First-principles data

| Formula | Space group | Method | Remark | Result |
|---|---|---|---|---|
| tetragonal PbCdSe<sub>2</sub> | P4/mmm, tetragonal | MS-B86bl | - | DOS within ~0.2 eV of E<sub>F</sub> 0.151 states/eV per atom; avg. Fermi velocity v<sub>F</sub> 6.314 10⁵ m/s |
| Tl4C2SeS5 | C2 | vdW-DF | doubtful: it includes the strain energy of another functional's geometry | formation enthalpy -0.30 eV per atom |